Computed values

| crystal | system | theory | remark | maximum total EI cross section [Å²] |
|---|---|---|---|---|
| gaseous SiH3CH2SiH2Me | name: 1,3-disilabutane | binary-encounter-Bethe (BEB) theory on G0W0 levels//ωB97X-D3(BJ) | this method missed its lab check | 14.8 |